According to r2SCAN, ThP2 (Pnma, #62) has a density of states at the Fermi level with spin-orbit coupling of 0.11 per eV per atom.

According to r2SCAN+rVV10 with HSE06 band edges, the point defect Vac_{O} in cubic antiperovskite K3OI (growth conditions most conducive to defect formation) (remark: further charges may be stable) has a formation energy E_f of the defect with charge +2 for a Fermi level at the top of the valence band of -1.41 eV, a formation energy E_f of the defect with charge +1 for a Fermi level at the top of the valence band of -0.82 eV and a formation energy E_f of the defect with charge 0 for a Fermi level at the top of the valence band of 1.28 eV.